Computed values

monoclinic BaSrLaTaO6 in Cm
functional: HSE
formation energy: -3.18 eV per atom

orthorhombic Hf2ZrTiN2 in Amm2
functional: GGA-PBEsol
volume: 14.5 Å³ per atom